First-principles data

O vacancy with Mg in place of Hf beside it near the interface of amorphous HfO2 on amorphous SiO2, within non-crystalline HfO2, 1.2 Å from interface no. 1
functional: DFT (r2SCAN)
remark: one site in one model; a metastable level in HSE06; the glass itself may hold the carrier; a nearby site is lower; a lower state of another sort isn't counted; the same calculation in HSE06 missed its lab check
0/-1 CTL referenced to the VBM of amorphous HfO2: 4.41 eV
-1/-2 CTL referenced to the VBM of amorphous HfO2: 3.82 eV